{"formula": "diamond cubic Si", "sg": "Fd-3m", "case": "C on Si's site next to interstitial C, charge -1, spin 1/2, about C2v symmetry, nucleus: Si with 4 Si at 2.34 to 2.35 Å, 4.43 Å from the atom with the most spin, mean of 4 alike", "xc": "PBEsol on HSE06 geometries", "remark": "the isotropic part lacks core polarization", "isotropic ²⁹Si hyperfine coupling a [MHz]": -4.86, "axial ²⁹Si hyperfine coupling b (A∥ = a + 2b) [MHz]": -1.39}